{"formula": "HgHf2Ti", "sg": "P4/mmm", "xc": "r²SCAN+SOC", "remark": "doubtful", "density of states within about 0.2 eV of the Fermi level [states/eV per atom]": 0.974}
{"formula": "ordered Cu2ZnSi0.5Ge0.5S4", "sg": "No. 6", "case": "lattice parameters set to Cu4Cd2SiGeS8 values", "xc": "PBEsol", "remark": "without LO-TO splitting", "top optical phonon [cm-1]": 465}